Compound & Symmetry & Case & Functional & Remark & Result & experiment \\
\hline
Ru2CoAl4 & R-3m & +2% uniaxial strain along [11-20], other dimensions held & DFT (PBEsol) & - & lowest zone-centre optic mode frequency (negative when imaginary) 94.90 cm-1 & - \\
EuAgSeF & P4/nmm & +2% uniaxial strain along [110] & r2SCAN+SOC & - & density of electronic states g(E) within roughly 0.2 eV on either side of the Fermi level 1.307 states/eV per atom; largest atomic spin magnetic moment 6.517 μ_B; magnitude of the largest atomic orbital magnetic moment 0.174 μ_B & - \\
Na3Sr3AsSb2 & P-62m & at 4.5 GPa & HSE06 hybrid DFT & without LO-TO splitting & maximum zone-center phonon frequency (no LO-TO splitting) 232 cm-1 & - \\
cobalt monosilicide (CoSi) & Immm & +1.12% shear strain between [010] and [001] & GFN1-xTB (tight binding) & - & lowest zone-centre optic mode frequency (negative when imaginary) 138.3 cm-1 & - \\
RbCdGaBr6 & P312 & on the lattice of RbCdInBr6 & DFT (PBEsol) & without LO-TO splitting & maximum zone-center phonon frequency (no LO-TO splitting) 192 cm-1 & - \\
Sr2SnO2SeS & Cm & +1% biaxial strain in the (100) plane & DFT (PBEsol) & - & lowest zone-centre optic mode frequency (negative when imaginary) 79.82 cm-1; relative permittivity ε_r (electronic contribution, averaged over directions) 5.651; zero-frequency electronic refractive index (directional average) 2.377 & - \\
Zn2HfO4 & C2/m & +1% biaxial strain in the (010) plane, other dimensions held & r2SCAN meta-GGA & - & E_strained − E_unstrained 2.388 meV atom⁻¹; average of the two in-plane principal stresses (tension taken as positive) 3.010 GPa & - \\
RbLiZnF6 & P312 & +0.75% uniaxial strain along [0001] & r2SCAN meta-GGA & - & E_strained − E_unstrained 0.084 meV atom⁻¹; longitudinal stress in uniaxial tension (+) or compression (−) 0.241 GPa & - \\
NaMgSb & F-43m & - & DFT (PBEsol) & - & E_f -0.44 eV/atom & - \\
tin dioxide (SnO2) & C2/m & - & DD-RSH-CAM & - & calculated VBM–CBM gap 4.56 eV & SnO2 (P42/mnm): band gap = 3.5 eV (approximate) \\
LiIn3P2Se2 & P-4m2 & - & r2SCAN+D3(BJ) & - & calculated VBM–CBM gap 1.32 eV & - \\
Ba3SiO5 & I4/mcm & - & r2SCAN meta-GGA & without LO-TO splitting & maximum zone-center phonon frequency (no LO-TO splitting) 899 cm-1 & - \\
BeCdSn2SbAs3 & Cm & -3.6% biaxial strain in the (001) plane & HSE06 hybrid DFT & doubtful: the gap is so narrow that the bands may be crossed or inverted & calculated min. direct gap 0.435 eV & - \\
Ni2GaAl & P4/mmm & - & rSCAN & - & mean atomic volume 11.8 A^3/atom & - \\
BaCaAsF & P4/nmm & - & HSE06 hybrid DFT & - & calculated min. direct gap 2.423 eV & - \\
Cd5NiO6 & C2/m & - & r2SCAN+rVV10 & - & largest atomic spin magnetic moment 1.669 μ_B & - \\
NbRu2Al & Fm-3m & +1.6% uniaxial strain along [001] & DFT (PBEsol) & - & density of electronic states g(E) within roughly 0.2 eV on either side of the Fermi level 0.080 states/eV per atom; E_strained − E_unstrained 3.746 meV atom⁻¹; longitudinal stress in uniaxial tension (+) or compression (−) 5.203 GPa & - \\
SrPd2In & P63/mmc & +1% uniaxial strain along [11-20] & PET-OMat-S (machine-learned potential) & without LO-TO splitting & maximum zone-center phonon frequency (no LO-TO splitting) 171 cm-1 & - \\
NiSi2P3 & Imm2 & +3% uniaxial strain along [100] & SCAN+rVV10 & - & density of electronic states g(E) within roughly 0.2 eV on either side of the Fermi level 0.271 states/eV per atom & - \\
Co3Si & Fm-3m & - & optB88-vdW & without LO-TO splitting & maximum zone-center phonon frequency (no LO-TO splitting) 305 cm-1 & - \\
Ti3TaGa2N2 & P3m1 & - & r2SCAN+SOC & - & E_f -1.19 eV/atom & - \\
Ca2SeH2 & P-3m1 & - & DFT (PBEsol) & - & conduction-band effective mass 0.55 m₀ & - \\
Ga2PSb & R3m & - & PET-OMAD-S+D3(BJ) (machine-learned potential) & - & lowest zone-centre optic mode frequency (negative when imaginary) 34.27 cm-1 & - \\
BaSrHf2O6 & R3 & - & HSE06+BSE & - & refractive index at λ = 589 nm from the Bethe–Salpeter equation 2.033 & - \\